First-principles data

Q: What does r2SCAN with semicore states give for a Zn atom (bonded to 4 O at 1.86 to 2.05 Å) in a-InGaZnO4 (cooling rate 3 K/ps) (defect-free, melt-quenched sample 7) (remark: such values missed their lab check; a learned potential made the glass)?
A: The ⁶⁷Zn quadrupolar coupling constant C_Q is -22.6 MHz.